Within DFT (LDA), CuIn2Al3O8 [No. 8] (-0.5% biaxial strain in the (001) plane) is found to have a longest distance from O to its first shell of neighbours of 2.101 Å and a strain normal to the (001) plane of 0.547 %. Within DFT-r2SCAN, CdZnO2 [No. 8] (-4.5% biaxial strain in the (001) plane) is found to have a longest distance from O to its first shell of neighbours of 2.209 Å and a strain normal to the (001) plane of 5.390 %. NbZr2O6 [No. 71] (-1.6% biaxial strain in the (001) plane) was studied in DFT-PBE, where its longest distance from O to its first shell of neighbours equals 2.538 Å and its strain normal to the (001) plane equals 1.565 %. Within DFT-PBEsol, HfZr2O6 [No. 71] (at 4 GPa) is found to have a longest distance from O to its first shell of neighbours of 2.185 Å and a change in volume of -1.475 %. TiIr3O8 [No. 12] (+1.2% uniaxial strain along [010]) was studied in DFT-PBEsol, where its longest distance from O to its first shell of neighbours equals 2.018 Å and its mean transverse strain equals -0.469 %. HfZrTi2O8 [No. 25] (+2.4% uniaxial strain along [001]) was studied in DFT-PBEsol, where its longest distance from O to its first shell of neighbours equals 2.203 Å and its mean transverse strain equals -0.746 %. Within DFT-PBEsol, Be3ZnO4 [Amm2] is found to have a longest distance from O to its first shell of neighbours of 1.945 Å. Within DFT (LDA), In2GaAlO6 [No. 8] (+0.75% uniaxial strain along [010]) is found to have a longest distance from O to its first shell of neighbours of 2.170 Å and a mean transverse strain of -0.114 %. Within DFT-r2SCAN, Pb3HfTi2O9 [Cmmm] (at 3 GPa) is found to have a longest distance from O to its first shell of neighbours of 2.071 Å and a change in volume of -1.645 %. Hf2ZrSiO8 [No. 119] (+1.5% biaxial strain in the (001) plane) was studied in DFT-PBEsol (remark: doubtful), where its longest distance from O to its first shell of neighbours equals 2.082 Å. Within DFT-r2SCAN, Ca2Cr2O5 [Pbam] (remark: not the ground state) is found to have a longest distance from O to its first shell of neighbours of 1.965 Å. Within DFT-PBE, SnGeSi2O8 [No. 6] (-1% biaxial strain in the (010) plane) is found to have a longest distance from O to its first shell of neighbours of 2.085 Å and a strain normal to the (010) plane of 0.650 %. monoclinic HfO2 [P21/c] (+2% biaxial strain in the (001) plane) was studied in DFT-PBE (remark: doubtful), where its longest distance from O to its first shell of neighbours equals 2.303 Å. CdZn2O3 [No. 8] (+2.4% biaxial strain in the (001) plane) was studied in DFT-PBEsol, where its longest distance from O to its first shell of neighbours equals 2.192 Å and its strain normal to the (001) plane equals -2.253 %. Ba3HfZr2O9 [No. 65] (-1% biaxial strain in the (001) plane) was studied in DFT-PBE, where its longest distance from O to its first shell of neighbours equals 2.124 Å and its strain normal to the (001) plane equals 0.557 %. Within DFT-PBEsol, Nb2O5 [Pmm2] is found to have a longest distance from O to its first shell of neighbours of 2.127 Å.